DFT results

formula; space group; case; method; remark; result; experiment
Fe2P-type Pt₂Ge; -; -; r2SCAN; -; density of electronic states g(E) within roughly 0.4 eV on either side of the Fermi level 0.247 states/eV per atom; -
Ba2SrUO6; R-3; neutral Sr-on-Ba antisite, 30-atom cell; HSE06; -; "computed widest gap in the density of states around EF 4.207 eV; computed electronic gap between occupied and empty levels 4.207 eV"; -
Ba₃RhC₃N₃; P6₃/m; -; PBEsol; -; computed E_gap 0.45 eV; -
chalcopyrite magnesium silicon nitride; -; -; PET-OMat-S+D3(BJ) (machine-learned potential); -; volume 10.5 A^3/atom; -
CsRbHgTe; F-43m; neutral Rb-on-Cs antisite, 32-atom cell; PBE0; -; "computed widest gap in the density of states around EF 3.069 eV; computed electronic gap between occupied and empty levels 3.069 eV"; -
HfZr₆N₇; C2/m; neutral oxygen interstitial defect, 28 atoms per supercell; HSE06; -; density of electronic states g(E) within roughly 0.4 eV on either side of the Fermi level 0.234 states/eV per atom; -
CsLi₂H₃O₃; P2₁/m; -; RS-DDH; -; "computed widest gap in the density of states around EF 7.913 eV; computed electronic gap between occupied and empty levels 7.913 eV"; -
Sn4S7Te; Pm; -; MS1; -; density of electronic states g(E) within roughly 0.4 eV on either side of the Fermi level 0.089 states/eV per atom; -
CuInGa3; P21/m; (010) surface, 3.9 Å film; BEEF-vdW; doubtful: it includes the strain energy of another functional's geometry; surface energy γ 0.52 J m-2; -
Ru2RhCoAl4; R3m; -; SevenNet-0 (machine-learned potential); without LO-TO splitting; highest Γ-point phonon frequency 306 cm^-1; -
orpiment (arsenic trisulfide); -; substitutional bromine impurity at the sulfur site (site 1 of 3), 2.78% Br doping; r2SCAN+D3(BJ); -; "computed widest gap in the density of states around EF 1.362 eV; computed electronic gap between occupied and empty levels 0.000 eV"; undoped As2S3 (monoclinic, P21/c): band gap = 2.5 eV
Fe₈Sn; I4/mmm; (101) surface, slab thickness = 12.9 Å; HSE06; -; magnetic moment per atom 2.57 μB/atom; -
Sr₂Mg₅In₃; P-4m2; neutral missing magnesium atom (site 4 of 4), 30-atom supercell, elemental reference states; LDA; doubtful: it includes the strain energy of another functional's geometry; defect formation enthalpy ΔHf 0.73 eV; -
ordered La₇In₀.₅Al₀.₅; P4/mmm; neutral aluminum self-interstitial, 32-atom supercell, elemental reference states; BEEF-vdW; doubtful: it includes the strain energy of another functional's geometry; defect formation enthalpy ΔHf -0.13 eV; -
Ba₃Rh₂O₇; I4/mmm; neutral missing rhodium atom, 24-atom supercell, elemental reference states; PBEsol; doubtful; defect formation enthalpy ΔHf 3.39 eV; -
Ti₂NbRu₃; P4/mmm; -; SevenNet-l3i5 (machine-learned potential); -; bulk modulus B 240 GPa; -
scheelite-type barium molybdate; I4₁/a; substitutional manganese impurity at the molybdenum site, 1-in-4 replacement; GW (G₀W₀@HSE06); -; computed electronic gap between occupied and empty levels 3.233 eV; -
Mg2FeGa3; P63/mmc; neutral Ga-on-Fe antisite, 36-atom cell; HSE06; -; "density of electronic states g(E) within roughly 0.4 eV on either side of the Fermi level 0.240 states/eV per atom; spin polarisation near the Fermi level -3.66 %; total spin magnetic moment of the cell 11.04 Bohr magnetons; maximum local spin moment 2.781 Bohr magnetons"; -
K₂S₂O₅; P2₁/m; (010) surface, slab thickness = 9.2 Å; HISS; -; computed E_gap 5.14 eV; -
Ag₂NiGaF₈; Cmmm; (010) surface, slab thickness = 11.1 Å; r2SCAN+rVV10; -; work function φ 7.34 eV; -
Ag2Al3; R-3m; neutral Ag vacancy, 35-atom cell; r2SCAN; -; density of electronic states g(E) within roughly 0.4 eV on either side of the Fermi level 0.299 states/eV per atom; -
AgCuAl₂S₄; I-42m; (100) surface, slab thickness = 10.6 Å; PBEsol; -; conduction band minimum below the vacuum level 5.19 eV; -
HfTaFe₂Ga₁₀; I4/mmm; -; TASK; -; density of electronic states g(E) within roughly 0.4 eV on either side of the Fermi level 0.369 states/eV per atom; -
Pt4Pd3; Immm; neutral Pd vacancy (next to 2 Pd and 10 Pt), 35-atom cell; r2SCAN; -; "average outward breathing displacement of the defect's nearest neighbours -0.059 angstrom; largest displacement magnitude among host-lattice atoms 0.112 angstrom"; -